Formula	Symmetry	System	Theory	Result
orthorhombic La2ZrScGe2	Immm, no. 71	at 2 GPa	hybrid DFT (HSE06)	calculated E_gap 0.00 eV
trigonal Rb4Se3S	P3m1, no. 156	-	MS2	hole effective mass (harmonic mean over directions) 1.234 m₀